Calculated properties

a polar o-phase (Pca21) HfO$_{2}$ (100) film with 6 layers of metal ions and vacuum on both sides (c-polar, clean 1×2 slab cell, 1 Ce substituting Hf per 51 Å² cell, dopants in the top cation layer) was studied in r²SCAN on r²SCAN+rVV10 geometries (remark: not checked against measurements; includes a lasting rearrangement of the host), where its solution energy (taking up fluorite CeO2 and giving off monoclinic HfO2) equals -0.324 eV per Ce and its change on doping in the vacuum-level step (face near the dopants minus far face) equals -0.39 eV.